First-principles data

optB88-vdW//rev-vdW-DF2 run on decomposition of surface-bound SiH3N(CH3)2 to surface-bound SiH2N(CH3)2 and H on Si-terminated IrSi(011) (b < a < c) bearing an Si precoverage of 7.6 per nm², 1.57 nm² of surface per periodic cell (remark: the same calculation in rev-vdW-DF2 missed its lab check on clean surfaces' barriers; the clean surface's value is doubtful) finished: change in transition-state energy from the clean surface, with both energies relative to the gas = 0.74 eV
r2SCAN+rVV10 run on fluorinated monoclinic HfO2(-111), with 18.3 F per nm², top Hf atom (originally bonded to 6 F; already out on the surface, 6.3 Å from its lattice site) carrying 3 H (the surface has 3 F fewer), in a rebuilt form of the surface, 1.31 nm² cell (remark: includes a rearrangement of the surface; the surface has many rebuilt forms, and lower ones may exist; the surface is metastable, as it has a lower form) finished: atomic charge of Hf from Bader analysis = 2.68 e, Q_Bader(ligands, total) = -1.77 e, Δz(Hf), outward positive = -2.88 Å, d_min(Hf–surface) = 2.00 Å, remaining surface coordination of the Hf atom, ligands excluded = 4
rev-vdW-DF2//r2SCAN+rVV10 run on NiF2(110), reaction Ni(NH3)* + 2 F* → Ni vacancy + NiF2(NH3)(g) at a top Ni atom (originally bonded to 5 F), 1.20 nm² cell (remark: not checked against measurements) finished: energy required for desorption of the etch product = 4.75 eV
PBEsol on rescaled r2SCAN geometries run on zirconium trialuminide (Al3Zr) (space group I4/mmm), freestanding (110) thin film (t = 0.71 nm), D0_23, 5 layers, both faces aluminum-terminated finished: N(E_F) = 0.571 states/(eV atom)
DD-r2SCAN run on monoclinic hafnium(IV) oxide (space group P21/c), complex formed by a N-on-O substitution and a N-on-O substitution, most stable configuration of each charge state (remark: the supercell may bias an open shell's anisotropy; not checked against measurements) finished: lowest of the three principal elastic dipole components, charge +3, Fermi level pinned to the VBM (positive = lattice dilation) = -0.4 eV, middle principal elastic dipole moment at charge +3, Fermi level at VBM (sign convention: positive expands the crystal) = 8.4 eV, maximum eigenvalue of the elastic dipole tensor P_ij for q = +3 and E_F = E_VBM (positive = expansive) = 9.0 eV
r2SCAN-D4/SMD//B3LYP-D4 run on acid hydrolysis of the Ge–N bond by aqueous H3O⁺ in the GeF3-NHGe(OH)3 cluster model of an oxidized germanium nitride surface, associative pathway, 3 additional explicit waters, etchant concentration 1 mol/L (remark: this method missed its lab check; the change with temperature is unreliable; probably too high, as the hydronium must stay beside the bond) finished: log10(k_Eyring/s⁻¹) per bond at 80 °C with 1 mol/L etchant = 4.4, log10(k_Eyring/s⁻¹) per bond at 160 °C with 1 mol/L etchant = 5.9
B3LYP-D4/C-PCM with 12 explicit outer waters run on aqueous-phase [MoO(C6H5O7)(H2O)2], octahedral, doublet, ligand bound by 1 alcohol O and 2 carboxyl O, protonated at carboxyl O; ligand, in any protonation state: citrate finished: average molybdenum–alcohol O bond length = 1.938 Å, mean Mo–O_carboxyl distance = 2.152 Å, average Mo–O(oxo) bond length = 1.679 Å, d_avg(Mo–OH₂) = 2.085 Å, number of solute–H···OH₂ hydrogen bonds to the outer waters = 5, count of accepted hydrogen bonds from outer-sphere water = 6
ωB97M-V/SMD//B3LYP-D4 run on aqueous cleavage of the Si-Si bond of SiH(OH)-SiH2 in the ring SiH(OH)(SiH2)5 (a cluster model of amorphous silicon) by water, 3 additional explicit water molecules, pure water, direct pathway without an adduct (remark: this method missed its lab check) finished: activation free energy at 25 °C (largest rise from the reactants or any earlier minimum) = 88.5 kJ/mol, log10 of the Eyring rate constant per bond (s⁻¹) in pure water at 25 °C = -2.7